Simulation summary

We ran vdW-DF-cx on RhPd8 [I4/mmm, No. 139] and found that its calculated bandgap energy is 0.00 eV. We ran GW (G0W0 from HSE06) on C2H6Hg [P21/c] and found that its calculated bandgap energy is 6.50 eV. We ran GW (G0W0 from PBE) on Ca3Ga2O6 [I4/mmm] (-1% uniaxial strain along [100]) and found that its calculated bandgap energy is 3.10 eV. We ran GGA-PBEsol on hexagonal Mn3Ge [P63/mmc, No. 194] (+1.5% uniaxial strain along [0001], other dimensions held) and found that its calculated bandgap energy is 0.00 eV. As measured, unstrained Mn3Ge (phase not stated) has a band gap of 0 eV (a metal, no gap). When Ni2BrCl3 [P-1] (P-1 order with 43% unlike pairs) is calculated with B3LYP, the calculated bandgap energy is 2.49 eV. When Li4CuBr5 [R3m, No. 160] is calculated with HSE06, the calculated bandgap energy is 3.37 eV. When carbon diselenide [P42/mnm, No. 136] is calculated with DD-r2SCANH, the calculated bandgap energy is 4.61 eV. We ran LDA (VWN) on Mg2HfPb [P4/mmm, No. 123] and found that its calculated bandgap energy is 0.00 eV.